First-principles data

[rev-vdW-DF2] (101)-oriented alpha-cristobalite SiO₂ with 4.9 surface NH₂ sites per nm², band of the N-C stretch of CH3 bonded to N (mixed with the N-C stretch of CH2 bonded to C and N; C-C stretch of CH3 bonded to C; the higher in wavenumber of 2 such; one mode per cell) at the reacting site after the step N-H* + Hf(NEtMe)4 → N-Hf(NEtMe)3* + HNEtMe, supercell cross-section 1.6 nm² (remark: such values missed their lab check in r2SCAN+rVV10; one of several forms of this termination; the product may have lower forms): vibrational frequency in the harmonic approximation = 1104 cm-1